Relaxed structures from a DFT study of these cases:
- an O vacancy with added N near the interface of monoclinic HfO2(001) on amorphous SiO2
- an O vacancy near the interface of monoclinic HfO2(001) on amorphous SiO2

They can include metastable forms and reference structures, such as a clean host or a free molecule. Learned potentials proposed many of the starting structures, and made any amorphous part.

A periodic cell (Hf50NO177Si39, charge +1), relaxed in r2SCAN:
267
Lattice="11.4649 0 0 0.1224 11.5557 0 0 0 26.6217" pbc="T T T"
O 0.533 4.09 0.045
O 10.48 1.851 0.094
O 2.883 8.651 0.093
O 7.938 8.853 0.119
O 3.438 11.325 0.089
O 1.179 6.741 0.213
O 6.124 4.167 0.299
O 2.772 2.301 0.51
O 0.588 9.319 0.507
O 7.445 0.264 0.622
O 9.652 5.301 0.553
Hf 5.673 11.409 0.663
O 5.468 7.014 0.757
Hf 3.555 6.789 0.937
Hf 9.995 9.03 0.97
Hf 0.77 2.249 1.208
Hf 7.737 4.511 1.225
Hf 9.117 0.805 1.391
Hf 4.705 3.197 1.374
Hf 2.398 10.109 1.545
Hf 0.133 5.596 1.579
Hf 6.823 8.006 1.677
O 1.183 0.327 1.777
O 8.291 2.707 1.8
O 3.598 4.913 1.757
O 5.839 9.74 1.887
O 10.636 7.374 2.012
O 5.464 1.465 2.367
O 10.123 10.709 2.401
O 0.906 3.787 2.538
O 7.747 6.18 2.465
O 3.283 8.367 2.575
O 10.804 1.768 2.732
O 8.612 8.687 2.729
O 6.287 4.045 2.821
O 1.664 6.288 2.839
O 3.844 10.982 2.782
O 3.529 2.864 3.231
O 10.332 5.139 3.246
O 8.138 0.579 3.287
O 1.236 9.748 3.273
O 5.883 7.595 3.502
Hf 0.205 0.018 3.643
Hf 7.132 2.313 3.672
Hf 2.615 4.634 3.692
Hf 9.496 6.986 3.706
Hf 4.826 9.364 3.74
Hf 3.968 1.068 4.021
Hf 10.851 3.37 4.142
Hf 1.768 7.951 4.127
Hf 8.665 10.322 4.087
Hf 6.314 5.705 4.165
O 1.93 0.796 4.42
O 6.649 10.05 4.45
O 8.842 3.071 4.498
O 4.316 5.409 4.486
O 11.226 7.572 4.581
O 5.858 1.326 5.039
O 1.298 3.655 5.097
O 8.215 5.942 5.122
O 10.542 10.566 5.052
O 3.646 8.259 5.175
O 11.137 1.485 5.324
O 4.362 10.735 5.348
O 6.582 3.792 5.392
O 2.061 6.1 5.43
O 8.946 8.399 5.384
O 3.589 2.071 5.91
O 1.361 9.009 5.928
O 8.274 11.309 5.934
O 10.491 4.396 5.973
O 5.959 6.604 6.067
Hf 1.582 1.764 6.269
Hf 8.468 4.075 6.337
Hf 10.848 8.646 6.34
Hf 6.276 10.979 6.274
Hf 3.932 6.381 6.371
Hf 9.898 0.44 6.695
Hf 5.309 2.759 6.714
Hf 3.103 9.671 6.747
Hf 0.756 5.101 6.772
Hf 7.711 7.355 6.782
O 8.943 2.246 7.111
O 6.714 9.133 7.095
O 2.166 11.481 7.079
O 4.355 4.545 7.152
O 11.322 6.9 7.257
O 6.199 1.063 7.66
O 1.639 3.397 7.705
O 10.889 10.304 7.659
O 8.579 5.673 7.781
O 4.011 7.973 7.795
O 0.095 1.324 7.91
O 4.787 10.534 7.919
O 7.007 3.647 8
O 2.445 5.964 8.054
O 9.349 8.222 8.055
O 8.846 0.114 8.536
O 2.001 9.305 8.533
O 4.248 2.419 8.579
O 11.16 4.778 8.634
O 6.664 7.044 8.707
Hf 7.897 1.89 8.889
Hf 5.694 8.822 8.911
Hf 1.068 11.133 8.865
Hf 3.316 4.237 8.952
Hf 10.227 6.559 9.09
Hf 4.718 0.571 9.27
Hf 0.105 2.937 9.322
Hf 7.111 5.214 9.435
Hf 2.481 7.561 9.448
Hf 9.409 9.866 9.37
O 7.414 9.578 9.707
O 2.719 0.148 9.758
O 9.602 2.53 9.813
O 5.093 4.88 9.866
O 0.543 7.165 9.966
O 6.577 0.837 10.246
O 11.298 10.137 10.228
O 1.997 3.196 10.285
O 8.953 5.413 10.412
O 0.409 1.082 10.451
O 4.428 7.751 10.458
O 5.134 10.198 10.481
O 7.31 3.29 10.553
O 2.83 5.607 10.636
O 9.693 7.954 10.776
O 4.307 1.503 11.125
O 2.165 8.966 11.205
O 9.004 10.956 11.162
Hf 2.294 1.38 11.346
O 11.234 3.879 11.254
Hf 9.2 3.636 11.604
O 6.705 6.094 11.557
Hf 7.071 10.48 11.566
Hf 4.719 5.818 11.662
Hf 10.701 0.002 11.841
Hf 6.128 2.185 11.808
Hf 0.114 8.277 11.783
Hf 3.957 9.243 11.868
Hf 1.515 4.627 12.04
Hf 8.39 7.052 12.395
O 7.401 8.758 12.362
O 4.973 3.799 12.49
O 1.506 6.9 12.591
N 1.551 0.03 12.744
O 9.58 1.681 12.725
O 2.501 2.915 12.815
O 10.99 9.859 12.758
O 7.174 0.653 12.875
O 5.237 10.609 12.947
O 7.56 3.066 13.076
O 9.329 4.952 13.098
O 4.071 7.614 13.051
O 10.487 7.078 13.185
O 0.438 0.984 13.311
O 3.272 5.332 13.267
Si 8.229 1.694 13.639
Si 3.936 3.081 13.568
Si 2.735 6.819 13.644
O 4.673 1.563 13.664
O 0.458 4.811 13.662
Si 10.559 5.592 13.968
O 1.698 9.548 14.246
Si 4.982 0.02 14.259
Si 0.997 11.109 14.315
O 8.102 6.958 14.366
O 10.972 10.9 15.027
O 3.845 3.54 15.064
O 4.014 10.805 15.125
O 2.354 7.225 15.159
O 6.164 0.194 15.325
O 8.217 1.631 15.257
O 1.657 0.274 15.577
O 10.384 5.367 15.559
Si 1.634 8.629 15.59
O 9.003 9.126 15.551
Si 8.263 7.686 15.79
O 11.535 8.501 15.945
Si 10.438 9.719 15.989
Si 6.891 1.333 16.208
Si 2.938 10.982 16.316
O 5.976 2.673 16.368
O 6.793 7.858 16.412
Si 4.592 3.53 16.489
O 2.427 9.483 16.729
O 4.808 5.091 16.816
O 9.07 6.921 17
Si 10.27 5.844 17.107
O 3.521 2.882 17.492
O 10.338 10.296 17.48
O 3.427 0.229 17.562
O 0.201 6.51 17.583
O 4.589 7.654 17.642
O 7.195 0.738 17.672
Si 6.084 8.295 17.781
O 6.267 9.889 17.857
Si 4.232 6.097 17.955
O 2.655 5.925 18.155
O 10.009 4.688 18.254
Si 3.075 1.605 18.358
O 1.498 1.617 18.673
Si 7.034 11.041 18.698
Si 1.238 6.319 18.802
Si 10.092 10.531 19.046
O 6.672 7.694 19.182
O 5.019 5.643 19.289
O 8.483 10.612 19.298
O 10.73 0.328 19.477
O 1.377 7.678 19.646
O 3.982 1.668 19.675
Si 10.723 4.352 19.71
Si 0.387 1.422 19.845
O 0.673 5.142 19.752
O 10.768 9.322 19.894
O 5.992 11.363 19.888
O 11.029 2.797 19.966
Si 6.181 6.437 20.074
O 7.433 5.473 20.348
Si 0.748 8.884 20.492
O 1.828 10.105 20.453
Si 4.836 0.753 20.687
O 9.825 4.822 20.976
O 1.202 0.985 21.2
O 5.829 1.71 21.514
O 5.504 6.834 21.504
Si 8.354 4.996 21.587
Si 2.211 11.218 21.585
O 3.82 11.513 21.561
O 5.23 4.199 21.978
O 0.554 8.462 22.051
O 7.752 3.576 22.156
Si 6.246 2.996 22.37
Si 5.045 5.701 22.567
O 8.317 6.155 22.748
O 1.722 10.594 23.025
O 3.548 5.835 23.097
Si 0.751 9.32 23.406
O 6.051 2.479 23.904
O 5.996 5.808 23.876
Si 7.388 6.577 24.025
O 10.782 9.801 23.961
O 10.123 0.697 24.321
O 7.117 8.146 24.275
O 11.241 2.986 24.405
O 1.692 4.712 24.351
Si 3.211 5.183 24.549
O 8.279 10.403 24.495
O 3.519 1.426 24.582
O 1.339 8.39 24.593
O 10.683 5.495 24.764
Si 9.807 10.761 24.796
Si 4.794 2.431 24.893
O 4.114 3.885 24.935
Si 0.323 4.364 25.055
Si 11.083 1.614 25.194
Si 7.273 9.407 25.293
O 8.118 6.009 25.37
O 1.114 1.07 25.675
O 3.454 6.226 25.704
O 5.939 10.194 25.714
Si 9.675 6.209 25.797
Si 2.749 1.094 25.971
O 10.13 7.721 26.016
Si 1.384 8.221 26.191
O 5.203 1.828 26.367
O 9.969 10.774 26.42

A periodic cell (Hf50NO177Si39, charge +2, net moment 1 μB), relaxed in r2SCAN:
267
Lattice="11.4649 0 0 0.1224 11.5557 0 0 0 26.6217" pbc="T T T"
O 0.557 4.093 0.049
O 10.491 1.859 0.109
O 2.893 8.647 0.102
O 7.95 8.858 0.124
O 3.445 11.322 0.098
O 1.175 6.751 0.208
O 6.13 4.156 0.294
O 2.782 2.298 0.513
O 0.601 9.331 0.508
O 7.454 0.271 0.622
O 9.677 5.303 0.566
Hf 5.685 11.406 0.647
O 5.47 7.005 0.783
Hf 3.553 6.785 0.955
Hf 10.008 9.034 0.971
Hf 0.785 2.25 1.215
Hf 7.746 4.516 1.212
Hf 9.127 0.806 1.391
Hf 4.71 3.191 1.365
Hf 2.409 10.107 1.548
Hf 0.146 5.599 1.577
Hf 6.831 8.012 1.672
O 1.201 0.333 1.801
O 8.303 2.714 1.805
O 3.605 4.901 1.767
O 5.842 9.742 1.888
O 10.652 7.379 2.021
O 5.474 1.47 2.37
O 10.135 10.714 2.414
O 0.915 3.79 2.547
O 7.761 6.182 2.461
O 3.293 8.374 2.584
O 8.621 8.69 2.73
O 10.821 1.765 2.754
O 6.298 4.05 2.815
O 1.688 6.295 2.831
O 3.848 10.98 2.8
O 3.519 2.85 3.233
O 8.143 0.58 3.285
O 10.349 5.139 3.257
O 1.236 9.742 3.275
O 5.905 7.603 3.512
Hf 0.215 0.011 3.652
Hf 7.138 2.312 3.658
Hf 2.624 4.628 3.686
Hf 9.509 6.987 3.699
Hf 4.839 9.365 3.742
Hf 3.974 1.065 4.021
Hf 10.864 3.369 4.145
Hf 6.327 5.705 4.149
Hf 1.778 7.952 4.124
Hf 8.674 10.325 4.084
O 1.941 0.757 4.468
O 8.855 3.053 4.51
O 4.326 5.41 4.477
O 6.659 10.067 4.452
O 11.238 7.574 4.592
O 5.863 1.325 5.043
O 1.309 3.641 5.115
O 8.222 5.939 5.119
O 10.55 10.56 5.07
O 3.649 8.257 5.173
O 11.155 1.48 5.367
O 6.589 3.786 5.384
O 2.062 6.089 5.424
O 8.953 8.403 5.378
O 4.371 10.729 5.37
O 3.595 2.07 5.91
O 1.372 9.031 5.938
O 8.286 11.326 5.935
O 10.495 4.4 5.974
O 5.964 6.596 6.061
Hf 1.602 1.747 6.289
Hf 8.479 4.06 6.322
Hf 3.94 6.372 6.348
Hf 10.857 8.652 6.336
Hf 6.287 10.999 6.273
Hf 9.909 0.429 6.714
Hf 5.318 2.754 6.702
Hf 3.115 9.674 6.749
Hf 0.765 5.078 6.764
Hf 7.714 7.358 6.754
O 4.338 4.526 7.139
O 6.714 9.143 7.079
O 8.98 2.254 7.151
O 2.23 11.508 7.188
O 11.337 6.886 7.259
O 6.201 1.071 7.673
O 1.644 3.379 7.732
O 10.905 10.301 7.686
O 8.588 5.673 7.771
O 4.004 7.975 7.772
O 0.109 1.289 7.988
O 7.014 3.642 7.985
O 2.442 5.949 8.035
O 9.355 8.216 8.032
O 4.788 10.546 7.956
O 8.819 0.099 8.533
O 4.229 2.402 8.574
O 11.164 4.731 8.646
O 2.004 9.303 8.553
O 6.671 7.061 8.672
Hf 7.887 1.882 8.891
Hf 3.304 4.204 8.934
Hf 5.71 8.842 8.88
Hf 1.114 11.13 8.94
Hf 10.236 6.537 9.052
Hf 4.687 0.588 9.314
Hf 9.406 9.853 9.342
Hf 0.109 2.887 9.358
Hf 7.13 5.226 9.379
Hf 2.466 7.531 9.388
O 7.411 9.575 9.703
O 5.102 4.935 9.775
O 9.598 2.45 9.889
O 2.725 0.09 9.989
O 0.547 7.123 9.955
O 11.277 10.127 10.246
O 6.543 0.874 10.265
O 2.004 3.113 10.333
O 8.969 5.388 10.396
O 4.405 7.774 10.39
O 7.286 3.333 10.545
O 5.158 10.221 10.523
O 0.452 1.044 10.593
O 2.832 5.586 10.598
O 9.697 7.943 10.731
O 4.295 1.611 11.143
O 8.979 10.962 11.141
O 2.117 8.976 11.22
O 11.202 3.868 11.252
Hf 4.77 5.891 11.534
O 6.733 6.175 11.462
Hf 2.312 1.386 11.584
Hf 9.163 3.663 11.581
Hf 7.061 10.473 11.57
Hf 0.1 8.272 11.737
Hf 6.101 2.247 11.826
Hf 3.938 9.211 11.8
Hf 10.759 11.515 11.855
Hf 1.434 4.67 11.952
O 5.056 4.011 12.42
Hf 8.421 7.065 12.368
O 7.498 8.786 12.361
O 1.513 6.864 12.529
O 2.475 3.071 12.835
O 10.979 9.828 12.767
O 7.105 0.638 12.857
O 9.659 1.519 12.877
O 1.027 0.395 13.029
O 7.652 3.007 13.046
O 4.054 7.563 12.985
O 9.321 4.961 13.094
O 10.502 7.071 13.135
O 5.254 10.257 13.089
O 3.265 5.3 13.253
Si 3.863 3.64 13.529
N 3.879 0.877 13.605
Si 8.225 1.6 13.641
O 0.457 4.822 13.643
Si 2.721 6.809 13.593
O 4.66 1.999 13.65
Si 10.557 5.601 13.954
O 1.731 9.613 14.214
O 8.112 7.002 14.34
Si 1.04 11.12 14.428
Si 4.956 11.124 14.425
O 3.983 3.87 15.084
O 2.297 7.229 15.084
O 11.006 11.008 15.062
O 8.149 1.504 15.248
O 5.982 0.217 15.3
O 10.384 5.421 15.546
Si 1.522 8.593 15.515
O 8.909 9.248 15.486
O 4.095 10.258 15.454
O 1.853 0.206 15.6
Si 8.23 7.762 15.748
O 11.394 8.489 15.685
Si 10.375 9.756 15.927
Si 6.812 1.284 16.187
O 5.992 2.667 16.352
O 6.763 7.884 16.384
Si 4.609 3.501 16.518
Si 2.93 10.754 16.476
O 2.136 9.368 16.805
O 9.082 7.041 16.948
O 4.87 4.949 17.147
Si 10.254 5.934 17.081
O 3.467 2.634 17.245
O 10.36 10.218 17.453
O 7.124 0.68 17.639
O 0.18 6.618 17.56
O 4.567 7.597 17.624
O 3.364 0.014 17.725
Si 6.048 8.265 17.774
O 6.189 9.862 17.876
O 2.599 5.911 18.128
Si 4.187 6.078 18.084
O 9.97 4.775 18.212
Si 3.04 1.51 18.314
O 1.466 1.586 18.624
Si 6.985 11.009 18.695
Si 1.202 6.359 18.79
Si 10.068 10.506 19.014
O 6.649 7.676 19.173
O 8.455 10.572 19.238
O 10.679 0.33 19.405
O 4.844 5.795 19.522
O 3.989 1.716 19.587
Si 10.674 4.381 19.66
O 0.617 5.178 19.716
O 1.381 7.697 19.654
Si 0.332 1.43 19.784
O 10.984 2.816 19.851
O 10.748 9.323 19.891
O 5.973 11.38 19.894
Si 6.149 6.495 20.162
O 7.377 5.481 20.362
O 1.795 10.136 20.432
Si 0.734 8.902 20.493
Si 4.803 0.801 20.646
O 9.783 4.819 20.937
O 1.126 1.011 21.156
O 3.64 0.034 21.508
O 5.777 1.769 21.473
Si 8.325 4.989 21.58
O 5.598 6.919 21.637
Si 2.161 11.263 21.556
O 5.242 4.258 22.011
O 7.744 3.561 22.14
O 0.55 8.486 22.052
Si 6.227 3.019 22.363
Si 5.072 5.748 22.634
O 8.311 6.124 22.765
O 1.697 10.638 23.003
O 3.564 5.88 23.132
Si 0.752 9.347 23.404
O 6.039 2.464 23.885
O 6.003 5.801 23.959
O 10.784 9.811 23.975
Si 7.403 6.565 24.051
O 10.123 0.709 24.334
O 1.7 4.715 24.341
O 7.151 8.139 24.281
O 11.252 2.989 24.414
O 8.282 10.415 24.504
O 3.515 1.417 24.581
Si 3.215 5.184 24.559
O 1.36 8.425 24.591
O 10.699 5.5 24.771
Si 9.81 10.773 24.806
Si 4.791 2.423 24.883
O 4.112 3.878 24.932
Si 0.338 4.367 25.058
Si 11.089 1.62 25.205
Si 7.287 9.404 25.293
O 8.137 6.005 25.4
O 1.117 1.067 25.692
O 3.452 6.205 25.736
O 5.947 10.183 25.714
Si 9.697 6.212 25.809
Si 2.753 1.089 25.974
O 10.143 7.727 26.024
Si 1.394 8.232 26.186
O 5.207 1.82 26.359
O 9.974 10.784 26.432

A periodic cell (Hf50NO177Si39, charge +2, net moment 1 μB), relaxed in r2SCAN:
267
Lattice="11.4649 0 0 0.1224 11.5557 0 0 0 26.6217" pbc="T T T"
O 0.544 4.052 0.033
O 10.508 1.806 0.085
O 2.895 8.614 0.069
O 7.954 8.837 0.113
O 3.458 11.292 0.085
O 1.185 6.708 0.195
O 6.136 4.137 0.285
O 2.792 2.265 0.501
O 9.672 5.266 0.542
O 0.606 9.287 0.485
O 7.462 0.233 0.617
O 5.483 6.984 0.74
Hf 5.689 11.382 0.666
Hf 3.57 6.756 0.918
Hf 10.015 8.996 0.953
Hf 0.796 2.209 1.194
Hf 7.758 4.474 1.2
Hf 9.139 0.765 1.375
Hf 4.723 3.166 1.366
Hf 2.418 10.069 1.522
Hf 0.15 5.557 1.558
O 3.615 4.878 1.749
Hf 6.843 7.971 1.655
O 1.206 0.288 1.772
O 8.312 2.671 1.79
O 5.862 9.703 1.883
O 10.656 7.336 1.999
O 5.485 1.431 2.37
O 7.766 6.141 2.443
O 10.145 10.671 2.393
O 0.928 3.748 2.529
O 3.304 8.332 2.553
O 10.831 1.724 2.732
O 8.631 8.647 2.717
O 6.307 4.006 2.803
O 1.683 6.251 2.823
O 3.863 10.941 2.78
O 3.537 2.818 3.221
O 10.35 5.093 3.231
O 8.156 0.537 3.273
O 1.251 9.702 3.254
O 5.906 7.556 3.487
Hf 7.151 2.268 3.648
Hf 0.35 11.526 3.629
Hf 2.632 4.593 3.672
Hf 9.517 6.943 3.681
Hf 4.852 9.323 3.726
Hf 3.987 1.027 4.009
Hf 10.877 3.327 4.124
Hf 6.336 5.663 4.133
Hf 1.791 7.91 4.1
Hf 8.686 10.282 4.069
O 1.953 0.73 4.433
O 6.671 10.014 4.447
O 8.87 3.009 4.492
O 4.338 5.362 4.466
O 11.248 7.528 4.569
O 5.878 1.281 5.035
O 10.562 10.52 5.043
O 1.322 3.599 5.098
O 8.231 5.898 5.096
O 3.66 8.213 5.147
O 11.167 1.44 5.345
O 6.604 3.745 5.368
O 2.077 6.045 5.415
O 8.967 8.359 5.369
O 4.389 10.687 5.361
O 3.609 2.026 5.897
O 10.509 4.361 5.949
O 1.385 8.974 5.914
O 8.298 11.28 5.922
O 5.976 6.558 6.042
Hf 1.615 1.703 6.269
Hf 8.494 4.022 6.3
Hf 3.953 6.321 6.339
Hf 10.876 8.592 6.316
Hf 6.303 10.947 6.268
Hf 9.923 0.389 6.686
Hf 5.334 2.712 6.688
Hf 7.719 7.319 6.741
Hf 3.13 9.62 6.724
Hf 0.783 5.025 6.75
O 8.995 2.213 7.133
O 4.364 4.487 7.137
O 6.721 9.098 7.081
O 2.216 11.443 7.119
O 11.353 6.831 7.243
O 10.909 10.254 7.644
O 6.219 1.023 7.666
O 1.666 3.326 7.721
O 8.59 5.634 7.738
O 4.018 7.927 7.747
O 0.122 1.247 7.97
O 7.03 3.598 7.967
O 2.455 5.885 8.038
O 9.378 8.16 8.03
O 4.797 10.493 7.974
O 8.838 0.055 8.517
O 2.012 9.25 8.517
O 4.26 2.368 8.553
O 11.166 4.668 8.614
O 6.683 7.019 8.663
Hf 7.917 1.847 8.874
Hf 3.324 4.159 8.943
Hf 5.709 8.786 8.896
Hf 1.126 11.082 8.893
Hf 10.242 6.468 9.04
Hf 4.712 0.561 9.299
Hf 0.144 2.849 9.35
Hf 9.45 9.81 9.297
Hf 7.141 5.177 9.358
Hf 2.471 7.486 9.372
O 7.443 9.524 9.682
O 5.116 4.891 9.793
O 2.741 0.104 9.862
O 9.631 2.394 9.878
O 0.536 7.045 9.949
O 11.294 10.086 10.194
O 6.583 0.827 10.266
O 2.028 3.075 10.326
O 8.984 5.304 10.329
O 4.4 7.721 10.342
O 7.308 3.293 10.521
O 0.488 0.971 10.58
O 2.842 5.537 10.638
O 5.197 10.175 10.6
O 9.674 7.877 10.782
O 4.317 1.608 11.107
O 2.106 8.826 11.14
O 9.038 10.896 11.121
O 11.241 3.83 11.244
Hf 4.774 5.867 11.544
O 6.752 6.158 11.475
Hf 7.148 10.469 11.49
Hf 2.331 1.292 11.554
Hf 9.189 3.623 11.554
Hf 0.092 8.152 11.741
Hf 6.117 2.216 11.814
Hf 3.86 9.195 11.798
Hf 10.814 11.474 11.846
Hf 1.491 4.581 12.003
O 5.07 3.979 12.432
Hf 8.364 7.081 12.433
O 7.354 8.802 12.438
O 1.522 6.8 12.6
N 3.539 11.175 12.584
O 11.129 9.774 12.703
O 9.658 1.481 12.829
O 2.564 2.965 12.844
O 7.122 0.573 12.883
O 7.676 2.969 13.016
O 9.308 4.967 13.04
O 4.07 7.563 12.987
O 0.893 0.564 13.138
O 10.486 7.063 13.229
O 4.766 10.895 13.207
O 3.304 5.263 13.352
Si 8.25 1.573 13.632
O 4.855 1.929 13.643
Si 3.948 3.498 13.57
O 0.43 4.751 13.641
Si 2.757 6.787 13.64
Si 10.539 5.546 13.954
O 1.762 9.872 14.263
Si 4.828 0.517 14.446
O 8.036 6.919 14.382
Si 0.838 11.248 14.507
O 10.74 10.954 14.897
O 3.878 3.635 15.143
O 2.399 7.418 15.079
O 3.535 0.318 15.304
O 8.195 1.575 15.251
O 6.067 0.249 15.398
O 10.341 5.304 15.54
O 9.074 9.009 15.532
Si 1.776 8.852 15.555
Si 8.241 7.63 15.812
O 1.211 0.273 15.96
O 0.237 8.766 16.02
Si 10.404 9.776 15.992
Si 6.902 1.375 16.251
O 6.027 2.742 16.393
O 6.795 7.906 16.443
Si 2.763 11.286 16.517
Si 4.651 3.612 16.551
O 2.717 9.655 16.613
O 4.88 5.169 16.882
O 9.014 6.826 17.007
Si 10.24 5.777 17.095
O 10.204 10.403 17.445
O 0.16 6.5 17.515
O 3.603 2.947 17.562
O 7.209 0.785 17.703
O 4.594 7.722 17.68
Si 6.099 8.336 17.827
O 3.188 0.332 17.883
O 6.328 9.925 17.904
Si 4.224 6.168 17.991
O 2.636 5.986 18.087
O 10.009 4.637 18.255
Si 3.054 1.814 18.556
Si 1.205 6.342 18.742
O 1.488 2.002 18.845
Si 7.042 11.105 18.751
Si 10.09 10.639 19.037
O 6.671 7.71 19.221
O 10.802 0.418 19.381
O 4.941 5.72 19.361
O 8.497 10.74 19.38
O 1.317 7.715 19.567
Si 10.705 4.39 19.742
O 0.672 5.154 19.7
O 4 1.855 19.841
O 10.776 9.417 19.849
Si 0.363 1.537 19.927
O 5.938 11.444 19.87
O 10.923 2.847 20.146
Si 6.159 6.461 20.119
O 7.392 5.465 20.358
O 1.84 10.117 20.442
Si 0.736 8.918 20.456
Si 4.836 0.817 20.756
O 9.82 4.972 20.965
O 1.172 0.981 21.236
O 5.888 1.679 21.609
Si 8.347 5.034 21.593
O 5.522 6.847 21.566
Si 2.202 11.217 21.593
O 3.805 11.541 21.57
O 5.279 4.189 21.997
O 0.537 8.464 22.005
O 7.805 3.589 22.164
Si 6.305 3.002 22.414
Si 5.058 5.684 22.596
O 8.288 6.177 22.762
O 1.719 10.568 23.021
O 3.548 5.789 23.09
Si 0.746 9.287 23.383
O 5.983 5.788 23.923
O 10.778 9.756 23.95
O 6.114 2.514 23.958
Si 7.371 6.568 24.053
O 10.148 0.658 24.307
O 1.69 4.681 24.338
O 7.1 8.134 24.291
O 11.248 2.948 24.393
Si 3.208 5.143 24.543
O 8.283 10.387 24.49
O 3.569 1.389 24.576
O 1.341 8.348 24.564
O 10.679 5.455 24.749
Si 9.817 10.729 24.785
Si 4.827 2.414 24.905
O 4.107 3.849 24.947
Si 0.324 4.328 25.042
Si 11.107 1.575 25.181
Si 7.279 9.397 25.294
O 8.118 5.992 25.387
O 1.144 1.04 25.658
O 3.455 6.194 25.692
O 5.944 10.181 25.716
Si 9.684 6.178 25.787
Si 2.779 1.061 25.956
O 10.142 7.688 26.005
Si 1.396 8.184 26.163
O 5.223 1.798 26.379
O 9.983 10.742 26.41
